Simulation summary

amorphous InGaZnO4 (cooled at 270 K/ps), Ga atom (bonded to 4 O; 3.72 Å from the defect) at an O vacancy holding two H (charge 0; as two H on metals; the missing O was bonded to 1 In, 1 Ga and 2 Zn; nearest metals Ga at 1.9 Å, Zn at 2.1 Å, Zn at 3.1 Å, In at 3.3 Å and In at 3.4 Å) by DFT (r2SCAN) (remark: not checked against measurements; a learned potential made the glass; includes a lasting rearrangement of the glass; with the core hole its sign may differ) → initial-state ΔBE(Ga 1s) vs. the Ga mean in the defect-free film 0.10 eV, initial-state ΔBE(Ga 1s) vs. the same atom without the defect 0.23 eV